Simulation summary

Calculations on CsNaS (R3̄m) with SCAN yield an electron effective mass m* of 0.36 m0.

With DFT (PBEsol), we obtain for BeCd2SeTe2 (P3m1) an electron effective mass m* of 0.10 m0.

Calculations on ScAlO₃ (R3c) with SG4 yield an electron effective mass m* of 2.72 m0.

With r2SCAN meta-GGA, we obtain for Cd5S4Te (R3m) (remark: doubtful: the gap is so narrow that the bands may be inverted) an electron effective mass m* of 0.11 m0.

Calculations on GaAl6As7 (I-4m2) with DFT-LDA (remark: doubtful) yield an electron effective mass m* of 0.29 m0.

With r2SCAN meta-GGA, we obtain for Ca3ZnO4 (Pm) an electron effective mass m* of 0.39 m0.

Calculations on BaSnF₄ (Amm2) with PBEsol+D3 yield an electron effective mass m* of 0.54 m0.

Calculations on SrSnF₆ (R3̄m) with DFT (PBEsol) yield an electron effective mass m* of 0.57 m0.

With HSE06 hybrid DFT, we obtain for KAgTe (P6̄m2) an electron effective mass m* of 0.13 m0.

With r2SCAN+rVV10, we obtain for AgHgAlTe₃ (Cm) an electron effective mass m* of 0.08 m0.

Calculations on BeZn₂CdTe₄ (P4̄2m) with HSE06 hybrid DFT yield an electron effective mass m* of 0.15 m0.

Calculations on AgHg₂InS₄ (I4̄2m) with HSE06 hybrid DFT yield an electron effective mass m* of 0.10 m0.

Calculations on CsBa₂TlI₆ (R3) with PBEsol+D3 (remark: doubtful) yield an electron effective mass m* of 1.39 m0.

Calculations on CdMg₃O₄ (Cmmm) with vdW-DF-cx yield an electron effective mass m* of 0.27 m0.

With DFT (PBEsol), we obtain for AlInGaBAs₄ (Pm) (remark: doubtful: the gap is so narrow that the bands may be inverted) an electron effective mass m* of 0.20 m0.

Calculations on ZrRuAl2 (F-43m) with DFT-LDA (remark: doubtful) yield an electron effective mass m* of 0.28 m0.

With DFT (PBEsol), we obtain for Na₂PbBr₄ (Cmmm) an electron effective mass m* of 0.53 m0.

Calculations on Al₆As₅Sb (C222) with DFT-LDA yield an electron effective mass m* of 0.18 m0.

Calculations on BiSbSSe₂ (P3m1) with r2SCAN+rVV10 yield an electron effective mass m* of 0.15 m0.

Calculations on Tl2H2I3Br (Fmm2) with r2SCAN meta-GGA yield an electron effective mass m* of 0.30 m0.

With DFT (PBEsol), we obtain for ScAlTa₂O₈ (P2/m) (remark: doubtful) an electron effective mass m* of 0.91 m0.

Calculations on YAuO₂ (R3̄m) with r2SCAN meta-GGA yield an electron effective mass m* of 0.42 m0.

With BLYP, we obtain for KIrSe₂ (R3̄m) an electron effective mass m* of 0.37 m0.

Calculations on CdZnGa₄O₈ (R3m) with r2SCAN meta-GGA yield an electron effective mass m* of 0.24 m0.